PBEsol run on BeZnSeTe [R3m] finished: bulk elastic modulus = 62 GPa
LDA run on InGaAlP₃ [P3m1], +2.4% uniaxial strain along [0001], other dimensions held finished: directionally averaged hole effective mass (harmonic mean) = 0.223 m_0, E_strained − E_unstrained = 6.096 meV per atom, uniaxial stress (tension positive) = 3.774 GPa